DFT results

According to r²SCAN, TaMg$_2$N$_3$ (space group C2/m) has an elastic constant (C46) of -30.7 GPa. According to r²SCAN, In2WO6 (space group P212121) has an elastic constant (C44) of 71.2 GPa, an elastic constant (C55) of 54.1 GPa and an elastic constant (C66) of 58.2 GPa. At the r²SCAN level, Ba2AgZn2 (space group C2/m) shows an elastic constant (C46) of -0.5 GPa. At the r²SCAN level, Zn$_2$Ag$_2$F$_7$ (space group P-1) shows an elastic constant (C44) of 23.2 GPa, an elastic constant (C55) of 17.5 GPa, an elastic constant (C66) of 20.5 GPa, an elastic constant (C14) of 4.3 GPa, an elastic constant (C15) of 7.2 GPa and an elastic constant (C16) of -17.3 GPa.